First-principles data

## NiPRh (P-62m), (10-10) facet, 5.1 Å film
r2SCAN+rVV10 results
WF: 5.0 eV